First-principles data

Formula, Space group, System, Theory, Remark, Result
adsorbate-free Si0.75Ge0.25(001)-2×1, -, "band of the Si-H stretch of SiH bonded to Ge and two Si (one mode per cell) at the reacting site after the step Si2H6(g) → Si2H5* + H* (at the two atoms of one dimer (bare Si and bare Si)), lateral cell size 2.4 nm²", r2SCAN+rVV10, not checked against measurements; the product may have lower forms, "infrared intensity (per cell, field normal to the surface) 10 km/mol"
amorphous In-Zn mixed oxide with a molar In-to-Zn ratio of 1:1, -, "O atom (bonded to 2 In and 2 Zn; 2.61 Å from the defect) at an O vacancy holding two H (charge 0; as two H on metals; the missing O was bonded to 3 In and 1 Zn; nearest metals Zn at 1.9 Å, In at 2.1 Å, In at 2.2 Å, In at 2.8 Å and In at 3.0 Å)", DFT (r2SCAN), such values missed their lab check; a learned potential made the glass, quadrupole coupling C_Q of ¹⁷O 2.27 MHz; field-gradient asymmetry η 0.55
anatase TiO2, I41/amd, "vanadium (V, which isn't a vacancy) on Ti's site, charge +2, spin 1/2, about C1 symmetry, nucleus: Ti with 6 O at 1.88 to 2.23 Å, 2.23 Å from the atom with the most spin", PBEsol on HSE06 geometries, "not checked against measurements; a lower, rearranged state exists; the sign means little, as η is near 1", quadrupole coupling eQVzz/h of ⁴⁷Ti 19.9 MHz
amorphous In-Ga-Zn-O (In:Ga:Zn = 2:3:1), -, "O atom (neighbours Ga at 1.87 Å (which has 4 O), In at 2.20 Å (6 O), Zn at 2.22 Å (5 O), In at 2.24 Å (6 O)), defect-free, melt-quenched sample 7, broadened by 1 eV, energy scale aligned to the experimental peak of ZnO", LAK with a full core hole on r2SCAN geometries, not checked against measurements; a learned potential made the glass, peak cross-section of the O K-edge absorption (1st of 5 peaks) 1.04 Mb; peak cross-section of the O K-edge absorption (2nd of 5 peaks) 0.90 Mb; peak cross-section of the O K-edge absorption (3rd of 5 peaks) 0.66 Mb; peak cross-section of the O K-edge absorption (4th of 5 peaks) 0.77 Mb; peak cross-section of the O K-edge absorption (5th of 5 peaks) 0.34 Mb
clean Si(111)-(2×2) adatom reconstruction, -, "reaction SiF4(g) → SiF3* + F* (dissociative adsorption; SiF3 goes to the Si rest atom and F to the Si adatom) at an adatom and the nearest rest atom (bare Si and bare Si), periodic cell with a 1.54 nm² cross section", r2SCAN+rVV10, -, "change in the cell's outward dipole (at the transition state, from the surface before the step) -0.56 e Å; Hirshfeld charge of the reacting F atom (at the transition state) -0.20 e; change in the cell's outward dipole (with the products adsorbed, from the surface before the step) -0.29 e Å"
hexagonal La2O3, -, "carbon substitutional on oxygen (C(O)), overall spin moment 1 μB when the defect charge is +3, 2 μB when it is +2, metastable arrangement when it is +2", DD-r2SCAN, one charge is never the lowest (negative U); the host also self-traps holes; such values missed their lab check, emission width at 0 K (hole capture at charge +2) 0.44 eV
reaction Al(C2H5)2(Cp)* → Al(C2H5)2* + (Cp)* on Al/Cu-terminated θ-CuAl2(101), -, -, harmonic transition-state theory on r2SCAN+rVV10//rev-vdW-DF2, the same calculation in rev-vdW-DF2 missed its lab check on barriers, "log10 of the forward rate constant in s⁻¹ (200 °C) 8.4; log10 of the forward rate constant in s⁻¹ (300 °C) 9.2; log10 of the forward rate constant in s⁻¹ (400 °C) 9.7; log10 of the backward rate constant in s⁻¹ (300 °C, per site at unit coverages) 7.2; log10 of the reaction probability per collision from the gas (300 °C) 0.0"
ordered Hf0.5Zr0.5O2, #7, "nitrogen–aluminum defect pair (N(O)–Al(Hf)), polar orthorhombic phase, Hf and Zr in alternate (001) planes, charge -1, spin 1/2, on the O site with 2 Hf and 1 Zr at a mean 2.11 Å, about C1 symmetry, nucleus: Zr with 6 O at 2.01 to 2.34 Å and 1 N at 2.25 Å, 2.25 Å from the atom with the most spin", hybrid DFT (HSE06), this charge is never the stable one, quadrupole coupling eQVzz/h of ⁹¹Zr 26.3 MHz; field-gradient asymmetry η 0.61; net spin on the atom (in its Voronoi cell) -0.004 electrons; net s spin on the atom (in its PAW sphere) -0.003 electrons; net d spin on the atom (in its PAW sphere) -0.006 electrons; net f spin on the atom (in its PAW sphere) 0.001 electrons
amorphous In-Ga-Zn-O (In:Ga:Zn = 1:4:1), -, "Ga atom (neighbours O at 1.88, 1.90, 1.94 and 2.34 Å; nearest metal Zn at 2.84 Å; 1.65 Å from the defect) with the most spin in its sphere at an O vacancy (charge +1; the missing O was bonded to 2 Ga and 1 Zn; nearest metals Ga at 1.7 Å, Zn at 1.7 Å, Ga at 2.9 Å, Ga at 3.1 Å and Ga at 3.3 Å)", LAK on r2SCAN geometries, not checked against measurements; a learned potential made the glass; the isotropic part lacks core polarization; this form is never the stable one in HSE06, isotropic ⁶⁹Ga hyperfine coupling 2459 MHz; principal ⁶⁹Ga hyperfine value (smallest in size) 2395 MHz; principal ⁶⁹Ga hyperfine value (middle in size) 2399 MHz; principal ⁶⁹Ga hyperfine value (largest in size) 2582 MHz
aqueous cleavage of the Si-O bond of Si(OH)2F-OH by F⁻ with NH4⁺, -, "3 additional explicit water molecules, 1 M preassociated etchant, associative pathway", ωB97M-V/C-PCM//B3LYP-D4, this method missed its lab check; the change with temperature is unreliable, "log10 of the Eyring rate per bond in s⁻¹ (80 °C, 1 mol/L of preassociated etchant) 5.3"
alpha-cristobalite SiO2 (101) surface carrying 4.9 × 10¹⁴ single silanols/cm², -, "band of the Si-O stretch of OH bonded to Si (mixed with the motion of the slab's own bonds; 2 modes per cell) at the reacting site before the step O-HfBr3* + H → O-HfBr2* + HBr (earlier: HfBr4 binds at O-H and loses Br as HBr), lateral cell size 1.6 nm²", r2SCAN+rVV10, -, mean length of the stretching bonds 1.627 Å; Cartesian force constant between the bond's two atoms (along the bond) 26.4 eV/Å²; share of the named motion in the band 70 %
bare RuAl(110), -, "ordered monolayer of the alcohol C18H38O (R-OH → RO* + ½ H2, R = octadecyl), 3.19 molecules per nm², 2 per cell", rev-vdW-DF2, this kind of calculation missed its lab check; r2SCAN+rVV10's magnetism here may be an artefact; such tilts were far too large, mean tilt of the tails from the surface normal 56.5 degrees